With PBEsol, we obtain for the band of the wag of SbH2 bonded to Ge (one mode per cell) at the reacting site after the step SbH3(g) → SbH2* + H* (at the two atoms of one dimer (bare Ge and bare Ge)) on otherwise hydrogen-saturated 2×1 silicon (001) surface (simulation cell of 2.4 nm²) (remark: the product may have lower forms) a vibrational frequency in the harmonic approximation of 474 cm^-1.